Computed values

Formula	Space group	System	Functional	Result	measured
Ca₂InNPt	P4/mmm	-	DFT (r2SCAN)	ΔH_f -0.6 eV per atom	-
ordered Zn₀.₂Cd₀.₈S₀.₄Se₀.₆	R3m	-	AM05	calculated lowest direct bandgap 0.509 eV	-
ordered In₁.₅Al₀.₅S₃	Cm	-	PBEsol+D3(BJ)	calculated VBM–CBM gap 0.7 eV	-
zinc-blende aluminum monophosphide	-	biaxial ε_∥ = -1.5%, (111) plane	WC	calculated VBM–CBM gap 1.3 eV	unstrained AlP (zincblende, F-43m): band gap = 2.45 eV (298 K, indirect)